Computed values

- hexagonal Li2Sb (space group P-62c, #190), point defect Ge_Sb (11-fold site), 1 of 12 replaced: MACE-MPA-0 (machine-learned potential) substitution energy 1.0 eV
- orthorhombic CoNiAgCu (space group Pmm2, #25), point defect Pd_Ag, 1 of 8 replaced: DFT-PBEsol substitution energy -0.7 eV
- GaAl3B2P6 (space group C2), Si substituting for P (next to 2 Al and 2 B), 1 in 18: SevenNet-l3i5 (machine-learned potential) substitution energy 1.1 eV
- IrGe4 (space group P3121), Mg substituting for Ir, 1 in 6: PET-OMat-S (machine-learned potential) substitution energy 2.3 eV
- monoclinic Ti4NbNi3Ge4 (space group Pm, #6), point defect Au_Ni (3-fold site), 1 of 6 replaced: r2SCAN+rVV10 substitution energy 0.6 eV
- rhombohedral Zr3Pt4 (space group R-3, #148), point defect Co_Pt (site 1 of 3), 1 of 16 replaced: AM05 (remark: doubtful: it includes the strain energy of another functional's geometry) substitution energy 1.1 eV
- Ag2MnGeS4 (space group I-4), As substituting for S, 1 in 16: PET-OMat-S (machine-learned potential) substitution energy 1.3 eV
- orthorhombic ZrSnS4 (space group Pmn21, #31), point defect Mo_Sn, 1 of 4 replaced: DFT (LDA) (remark: doubtful: it includes the strain energy of another functional's geometry) substitution energy -0.8 eV